Calculated properties

formula, functional, remark, "log10(k_rev/s⁻¹) at 300 °C, per site at unit coverages"
reaction CN* → C* + N* on Si/Ti-terminated C54-TiSi2(131) (axes a < b < c), harmonic transition-state theory on optB88-vdW//rev-vdW-DF2, the same calculation in rev-vdW-DF2 missed its lab check on barriers; the surface itself rearranges, -4.8
PF₃* → PF₂* + F* on the Si-terminated (10-11) surface of hexagonal MoSi₂, harmonic transition-state theory on r2SCAN+rVV10//rev-vdW-DF2, the same calculation in rev-vdW-DF2 missed its lab check on barriers; the surface itself rearranges, 1.1
the reaction H2O* + Cl* → HCl* + OH* on Mo/N-terminated β-Mo2N(001), harmonic transition-state theory on RPBE//rev-vdW-DF2, -, 13.1
the reaction Al(CH3)3Cl* → Al(CH3)3* + Cl* on W(110), harmonic transition-state theory on RPBE//rev-vdW-DF2, "the barrier may be far too high, as the path may not begin at the reactant's lowest pose; further bonds break past the saddle", 6.3